Task: estimate the r²SCAN+rVV10 with HSE06 band edges result for P213 CoSi(110) on Pnma MoO3(100) (remark: this method failed a lab check: a barrier's change between two metals on one substrate).
Answer: n-type Schottky barrier 0.18 eV and p-type Schottky barrier 3.02 eV

Q: What does r²SCAN+rVV10 give for tetragonal CaHI (001)/tetragonal ZnSb2O6 (100)?
A: The ideal work of separation is 0.21 J/m^2, the minimum interfacial distance is 3.03 Å and the interface dipole potential step ΔV is -0.37 eV.

Q: What does r²SCAN give for the interface between SnP3 and BeTe (110)?
A: The energy per unit interface area is 0.83 J/m^2.

Task: estimate the r²SCAN+rVV10 result for cubic CoSi2 (111)/rhombohedral HgIn (01-12).
Answer: ideal work of separation 1.55 J/m^2, minimum interfacial distance 2.62 Å and ΔΦ (CoSi2 relative to HgIn) 1.20 eV

Task: estimate the r²SCAN+rVV10 with HSE06 band edges result for orthorhombic YCrO3 (100) covered by rhombohedral CaCN2 (01-12).
Answer: valence band lineup (CaCN2 measured from YCrO3) 0.56 eV and conduction band lineup (CaCN2 measured from YCrO3) 0.98 eV

Task: estimate the r²SCAN+rVV10 with HSE06 band edges result for Im-3m Ta(100) on Pnna GeAsSe(001) (remark: this method failed a lab check: a barrier's change between two metals on one substrate).
Answer: n-type Schottky barrier 1.21 eV and p-type Schottky barrier 1.06 eV

Task: estimate the r²SCAN+rVV10 with HSE06 band edges result for an orthorhombic AuSn4 (001) contact on tetragonal AlInAs2 (100) [zincblende (110)] (remark: this method failed a lab check: a barrier's change between two metals on one substrate).
Answer: n-type Schottky barrier 0.74 eV and p-type Schottky barrier 0.66 eV

Q: What does r²SCAN+rVV10 give for rhombohedral As (0001)/rhombohedral CdCl2 (0001) (remark: this method failed a lab check: work of separation)?
A: The ideal work of separation is 0.25 J/m^2.

Q: What does r²SCAN+rVV10 give for cubic CdS (100)/orthorhombic Sr3Sn2O7 (100)?
A: The ideal work of separation is 0.93 J/m^2, the minimum interfacial distance is 2.20 Å and the interface dipole potential step ΔV is 1.64 eV.

Q: What does r²SCAN+rVV10 give for tetragonal IrO2 (100)/cubic HfO2 (111) (remark: this method failed a lab check: work of separation)?
A: The ideal work of separation is 2.74 J/m^2.

Task: estimate the r²SCAN+rVV10 result for tetragonal WB (112)/tetragonal Sr2TiO4 (001) (remark: this method failed a lab check: work of separation).
Answer: ideal work of separation 1.22 J/m^2

Task: estimate the r²SCAN+rVV10 with HSE06 band edges result for cubic ZnSe (110) covered by tetragonal AgInS2 (110) (remark: not checked against measurements).
Answer: valence band lineup (AgInS2 measured from ZnSe) -0.07 eV and conduction band lineup (AgInS2 measured from ZnSe) -0.96 eV

Task: estimate the r²SCAN result for WSi2(110)/Si(001) interface with Pt substituted for W (0.56 × 10¹⁴ atoms per square centimeter) (remark: another sort of site lies lower; an idealized interface; this method failed its lab check).
Answer: dopant energy at the interface relative to that in bulk WSi2 -2.66 eV and electron barrier change due to interface doping, ΦBn(doped) − ΦBn(clean) 0.03 eV

Task: estimate the r²SCAN+rVV10 with HSE06 band edges result for a TiSi2 (021) (Cmcm) contact on orthorhombic RbO (011) (remark: this method failed a lab check: a barrier's change between two metals on one substrate).
Answer: n-type Schottky barrier 2.66 eV and p-type Schottky barrier 0.83 eV

Q: What does HSE06 with r²SCAN's spin-orbit shift give for HfSeS on ZrSeS?
A: The calculated band gap of ZrSeS is 1.376 eV and the calculated band gap of HfSeS is 1.411 eV.

Q: What does r²SCAN with HSE06 band edges give for the interface between Ca and CdS (0001) (remark: this method failed a lab check: a barrier's change between two contacts on one III–V crystal; this method failed a lab check: a barrier's change between two nitrides or other such compounds on Si or Ge)?
A: The n-type Schottky barrier is -0.69 eV and the p-type Schottky barrier is 2.85 eV.